Calculated properties

Q: What does DFT-r2SCAN give for ordered FeGe0.2Si0.8 (space group No. 166)?
A: The rigidity modulus is 115 GPa and the elastic modulus is 300 GPa.

Q: What does r2SCAN+rVV10 give for the cadmium cobalt sulfide CdCo3S4 (space group No. 156)?
A: The rigidity modulus is 26 GPa and the elastic modulus is 68 GPa.

Q: What does DFT-r2SCAN give for the yttrium iron cobalt boride Y4Fe3CoB4 (space group No. 115)?
A: The rigidity modulus is 51 GPa and the elastic modulus is 127 GPa.

Task: estimate the r2SCAN+U result for nickel(II) chromate (space group No. 63).
Answer: rigidity modulus 54 GPa and elastic modulus 133 GPa

Task: estimate the DFT-r2SCAN result for CsCl-type ScAl.
Answer: rigidity modulus 46.9 GPa and elastic modulus 118 GPa

Q: What does DFT-r2SCAN give for the calcium bismuth bromide Ca21Bi8Br18 (space group No. 225)?
A: The rigidity modulus is 15 GPa and the elastic modulus is 36 GPa.

Q: What does DFT-r2SCAN give for the chromium osmium oxide CrOsO4 (space group No. 18)?
A: The rigidity modulus is 109 GPa and the elastic modulus is 284 GPa.

Q: What does DFT-r2SCAN give for Ti6Mn6Fe3Ga2Si (space group No. 164)?
A: The rigidity modulus is 92 GPa and the elastic modulus is 216 GPa.

Task: estimate the r2SCAN+U result for Mg3MnFe4Mo4O16 (space group P2).
Answer: rigidity modulus 66 GPa and elastic modulus 175 GPa

Task: estimate the r2SCAN+rVV10 result for the strontium calcium gold arsenide SrCaAu2As2 (space group No. 187).
Answer: rigidity modulus 36 GPa and elastic modulus 93 GPa

Q: What does r2SCAN+U give for FeV(BO3)2 (space group No. 13)?
A: The rigidity modulus is 101 GPa and the elastic modulus is 258 GPa.

Task: estimate the DFT-r2SCAN result for intermetallic MnFe3 (space group No. 225).
Answer: rigidity modulus 36 GPa and elastic modulus 101 GPa